Calculated properties

With LAK on r2SCAN geometries, we obtain for an O vacancy (charge +1; the missing O was bonded to 2 Ga and 2 Zn; nearest metals Ga at 1.8 Å, Zn at 1.9 Å, Ga at 2.4 Å, Zn at 2.4 Å and Ga at 3.5 Å) in amorphous In-Ga-Zn-O (In:Ga:Zn = 1:3:6) (remark: not checked against measurements; a learned potential made the glass; this form is never the stable one in HSE06) a standard deviation of the whole ESR pattern from In, Ga and H hyperfine splittings of 106.1 mT, a standard deviation of the whole ESR pattern from In, Ga and H hyperfine splittings (without the nucleus that adds most) of 2.1 mT and a participation ratio of the spin (as a share of a cell of about 150 atoms) of 0.037.
With DFT-r2SCAN, we obtain for an O vacancy (charge +1; the missing O was bonded to 1 In and 2 Zn; nearest metals Zn at 1.5 Å, In at 2.0 Å, Zn at 2.6 Å, Zn at 3.3 Å and Zn at 3.4 Å) in amorphous In-Ga-Zn oxide (In:Ga:Zn = 2:1:3) (remark: not checked against measurements; a learned potential made the glass; it may ionize in a larger cell; this form is never the stable one in HSE06) a standard deviation of the whole ESR pattern from In, Ga and H hyperfine splittings of 211.4 mT, a standard deviation of the whole ESR pattern from In, Ga and H hyperfine splittings (without the nucleus that adds most) of 19.7 mT and a participation ratio of the spin (as a share of a cell of about 160 atoms) of 0.060.